tetragonal Ru$_{5}$InAl$_{4}$ (P4/mmm) by PBEsol => second-order elastic constant C$_{33}$ 311.6 GPa, second-order elastic constant C$_{44}$ 129.9 GPa, Poisson's ratio (Voigt–Reuss–Hill average) 0.287, longitudinal wave speed c$_{L}$ in a polycrystal 6.331 km s⁻¹, speed of sound (shear waves, polycrystal) 3.459 km s⁻¹, Debye temperature from elastic constants 479.0 K
tetragonal WAu$_{4}$ (I4/mmm) by PBEsol => calculated energy band gap 0.00 eV
monoclinic C$_{5}$H$_{8}$NO$_{3}$PS (P2$_{1}$/c), at 3 GPa by r2SCAN+D4 => calculated minimum vertical band gap 2.835 eV
CuAgGa4As2Te4 (C222), at 2 GPa by HSE06 => V/N 26.1 Å³/atom